a-SiO$_2$ with a surface fluorine concentration of 4.1 at./nm², etch step (*O)3SiF + COF2(g) → (*O)2SiF2 + *OCOF (COF2 breaking the Si-O back bond), Si center, neighbors before reaction F (1.56 Å), O (1.61 Å), O (1.62 Å) and O (1.64 Å), scission of the 1.64 Å bond, 1.45 nm² cell by r2SCAN+rVV10 (remark: one patch of a glass that a learned potential made; one site of one small amorphous model; the surface is metastable, as it has a lower form) => d(Si–F) of the new bond in the product 1.57 Å, d(O–C) of the new bond in the product 1.32 Å